DFT results

## Hg4CdS3Se2 in I4mm
MS0 results
density of states N(E) averaged over approximately E_F ± 0.2 eV: 0.382 states/eV per atom

## TaW4 in R-3m, +2% biaxial strain in the (11-20) plane
GGA-PBEsol results
density of states N(E) averaged over approximately E_F ± 0.2 eV: 0.389 states/eV per atom
energy relative to the unstrained structure: 17.98 meV per atom
mean in-plane stress σ_∥ (positive = tensile): 8.832 GPa

## NiAl3 in C2/m, +2% uniaxial strain along [100]
GGA-PBEsol results
density of states N(E) averaged over approximately E_F ± 0.2 eV: 0.475 states/eV per atom
mean Fermi speed: 6.740 10⁵ m/s
energy relative to the unstrained structure: 0.591 meV per atom
σ_uniaxial (tensile > 0): 0.692 GPa

## LiSrZnF6 in P312
r²SCAN results
density of states N(E) averaged over approximately E_F ± 0.2 eV: 1.036 states/eV per atom

## LaGa3Al2 in P-3m1
r²SCAN results
density of states N(E) averaged over approximately E_F ± 0.2 eV: 0.307 states/eV per atom
ρ_0λ within the basal plane: 13.78 10⁻¹⁶ Ω m²

## Ta5Pt3 in Cmmm
r2SCAN+SOC results
density of states N(E) averaged over approximately E_F ± 0.2 eV: 0.701 states/eV per atom

## Sc3RhNi2 in P4/mmm
r²SCAN results
density of states N(E) averaged over approximately E_F ± 0.2 eV: 0.557 states/eV per atom

## VAlC2 in P3m1
PBEsol+SOC results
density of states N(E) averaged over approximately E_F ± 0.2 eV: 0.332 states/eV per atom

## CuGaZn in P4/nmm
HSE06 results
density of states N(E) averaged over approximately E_F ± 0.2 eV: 0.288 states/eV per atom

## PdAuSn in F-43m
r²SCAN results
density of states N(E) averaged over approximately E_F ± 0.2 eV: 0.450 states/eV per atom
mean Fermi speed: 9.781 10⁵ m/s
Drude plasma energy ħω_p averaged over directions: 7.443 eV
ρ × λ (directional average): 8.789 10⁻¹⁶ Ω m²

## NbW3 in Immm
HISS results
density of states N(E) averaged over approximately E_F ± 0.2 eV: 0.293 states/eV per atom
mean Fermi speed: 8.889 10⁵ m/s
G_Hill: 128.6 GPa
Young's modulus (Voigt–Reuss–Hill average): 338.0 GPa
ν_H: 0.315
speed of sound (longitudinal, polycrystalline): 5.355 km/s

## TiPtAg in I4mm
HSE06 results
density of states N(E) averaged over approximately E_F ± 0.2 eV: 0.306 states/eV per atom
mean Fermi speed: 5.408 10⁵ m/s

## TiPtZn in Cmcm
rMS-RPBEl results
density of states N(E) averaged over approximately E_F ± 0.2 eV: 0.455 states/eV per atom

## MgCuAl in P-62m
r²SCAN results
density of states N(E) averaged over approximately E_F ± 0.2 eV: 0.325 states/eV per atom

## SrMg6Al2 in P4/mmm
GGA-PBEsol results
density of states N(E) averaged over approximately E_F ± 0.2 eV: 0.414 states/eV per atom

## TaNbMn in Imma, on the lattice of TaVMn
r2SCAN+rVV10 results
density of states N(E) averaged over approximately E_F ± 0.2 eV: 0.913 states/eV per atom

## Ru2CoAl3 in P4/mmm
LDA results
density of states N(E) averaged over approximately E_F ± 0.2 eV: 0.677 states/eV per atom

## MgHfIrZn in F-43m
r2SCAN+rVV10 results
density of states N(E) averaged over approximately E_F ± 0.2 eV: 0.508 states/eV per atom
mean Fermi speed: 5.227 10⁵ m/s

## PdRuF6 in R-3, +1% biaxial strain in the (0001) plane
AM05 results
remark: doubtful: a missing or small moment may come from starting with too little spin, or none
density of states N(E) averaged over approximately E_F ± 0.2 eV: 1.099 states/eV per atom
spin polarization ratio near the Fermi energy: 12.93 %
largest on-site spin moment: 1.035 μ_B

## ordered FeSn0.5Ge0.5 in Fm-3m, on the lattice of Fe2AlGe
GGA-PBEsol results
density of states N(E) averaged over approximately E_F ± 0.2 eV: 0.583 states/eV per atom
mean Fermi speed: 1.889 10⁵ m/s
largest on-site spin moment: 0.000 μ_B

## BaNi2Cd in R-3m
LDA results
density of states N(E) averaged over approximately E_F ± 0.2 eV: 0.620 states/eV per atom
mean Fermi speed: 4.789 10⁵ m/s

## CuGaO2 in I-42d
GGA-PBEsol results
density of states N(E) averaged over approximately E_F ± 0.2 eV: 0.531 states/eV per atom
relative energy E_rel (reference: R-3m structure): 166.3 meV per atom

## Ti2AgAl3 in Cmmm, -1.5% biaxial strain in the (010) plane
TPSS results
density of states N(E) averaged over approximately E_F ± 0.2 eV: 0.485 states/eV per atom

## Ta2As in P-62m
HSE06 results
density of states N(E) averaged over approximately E_F ± 0.2 eV: 0.349 states/eV per atom